Computed values

[PBEsol (partly with r2SCAN force constants) + T-matrix and Boltzmann transport] 4H-SiC [P63mc], P on Si's site, 4H polytype, quasi-cubic (k) Si site, charge +1, no free-carrier scattering, 1e20 defects/cm³, averaged over directions (remark: the same calculation in r2SCAN missed its lab check on dopants that give free carriers; the defect's scattering is probably a little low): lattice contribution to thermal conductivity at room temperature including boundary scattering with Lb = 20 nm = 31.0 W/(m·K), lattice contribution to thermal conductivity at room temperature including boundary scattering with Lb = 100 nm = 88.4 W/(m·K), lattice contribution to thermal conductivity at room temperature including boundary scattering with Lb = 1000 nm = 219 W/(m·K)